DFT results

Compound & Symmetry & Theory & Remark & Formation energy [eV/atom] \\
\hline
Zn2Ge2Se3Te3 & Cm & PET-OMat-S (machine-learned potential) & doubtful: it includes the strain energy of another functional's geometry & -0.14 \\
monoclinic Al₂InAsP₂ & Cm, no. 8 & DFT-PBE & - & -0.48 \\